DFT results

formula; symmetry; system; theory; result
Ta2Sn3Te10; P-3m1; -; rev-vdW-DF2; density of states within about 0.4 eV of the Fermi level 0.624 states/eV per atom
tetragonal Zr8C4S; P-4m2, #115; -; LDA; density of states within about 0.4 eV of the Fermi level 0.519 states/eV per atom
MoAu5; P2/m; -0.8% biaxial strain in the (001) plane; HISS; "density of states within about 0.4 eV of the Fermi level 0.287 states/eV per atom; largest spin moment on one atom 3.000 μB"
orthorhombic Co4CO; Fdd2, #43; -; PBEsol; "density of states within about 0.4 eV of the Fermi level 1.219 states/eV per atom; spin polarisation near the Fermi level -38.99 %; largest spin moment on one atom 1.166 μB"
orthorhombic NbCu2CoAl2 intermetallic; Pmma, #51; -; r²SCAN; density of states within about 0.4 eV of the Fermi level 0.539 states/eV per atom
cubic ruthenium bismuth oxide (RuBiO3); Pm-3m, #221; -; r²SCAN; density of states within about 0.4 eV of the Fermi level 0.794 states/eV per atom
tetragonal lanthanum cobalt platinum germanide (La2CoPt3Ge4); P-4m2, #115; ↑↓↑↓ spin stacking of (110) planes; PBEsol; "density of states within about 0.4 eV of the Fermi level 0.561 states/eV per atom; largest spin moment on one atom 1.036 μB; energy relative to the ferromagnetic start 21.09 meV per Co atom"
tetragonal Co3Ga2Al intermetallic; I4/mmm, #139; I4/mmm-ordered, unlike-pair fraction 67%; MS-B86bl; density of states within about 0.4 eV of the Fermi level 0.554 states/eV per atom
FeNi9Cu2; P4/mmm; +1.2% uniaxial strain along [001]; r²SCAN; "density of states within about 0.4 eV of the Fermi level 0.896 states/eV per atom; spin polarisation near the Fermi level -64.86 %; largest spin moment on one atom 3.128 μB; energy relative to the unstrained cell 0.479 meV/atom; uniaxial stress, positive in tension 1.376 GPa"
orthorhombic titanium hafnium carbide (Ti3HfC3); Cmcm, #63; -; HISS; density of states within about 0.4 eV of the Fermi level 0.308 states/eV per atom
orthorhombic Pt3Cu2Al intermetallic; Cmmm, #65; -; SG4; density of states within about 0.4 eV of the Fermi level 0.377 states/eV per atom
orthorhombic Fe3Pt2PdNi6 intermetallic; Pmm2, #25; 7.5 GPa; PBEsol; "density of states within about 0.4 eV of the Fermi level 0.935 states/eV per atom; spin polarisation near the Fermi level -56.13 %; largest spin moment on one atom 3.028 μB"